Simulation summary

ωB97X-D3(BJ) run on the reactant complex of the gas-phase oxidative addition PtCl2(CO)2 + N2H4 → Pt(NH2)2Cl2(CO)2, singlet finished: N···N separation for the bond broken by the reaction = 1.43 Å, bond order (Mayer) of the cleaving N–N bond = 1.04, Pt–N bond length (shorter bond formed by the reaction) = 2.85 Å, platinum–nitrogen Mayer bond order for the shorter bond formed during the reaction = 0.06, r(Pt–N) for the longer of the bonds formed in the reaction = 3.58 Å, MBO of the longer Pt–N bond formed by the reaction = 0.00
ωB97X-D3(BJ) run on the transition state of the gas-phase oxidative addition RhCl(CO) + N2H4 → Rh(NH2)2Cl(CO), triplet path finished: r_N–N (bond being broken) = 1.88 Å, N-N Mayer bond order (breaking bond) = 0.63, Rh-N distance (shorter forming bond) = 2.01 Å, Rh-N Mayer bond order (shorter forming bond) = 0.58, Rh-N distance (longer forming bond) = 2.06 Å, Rh-N Mayer bond order (longer forming bond) = 0.64